Within rev-vdW-DF2, Si-terminated NbSi2(10-12) slab with adsorbed cyclo[CH(SiCl2)CHCHCHCH] is found to have a nearest-neighbour Si_ads–Nb_surf distance of 2.63 angstrom, a shortest adsorbate-surface Si-Si bond length of 2.92 angstrom, a nearest-neighbour Cl_ads–Nb_surf distance of 2.77 angstrom, a nearest-neighbour C_ads–Si_surf distance of 1.94 angstrom, a nearest-neighbour C_ads–Nb_surf distance of 2.73 angstrom and a maximum Cl–Si bond distance in the adsorbate of 2.27 angstrom.
SiH4 on clean Nb(110) (coverage 0.81 per nm², reacted: split into SiH (on Nb) and 3 × H (on Nb), 3 Si-H bonds opened) was studied in rev-vdW-DF2, where its shortest interfacial Si-Nb bond, adsorbate Si to substrate Nb equals 2.46 angstrom.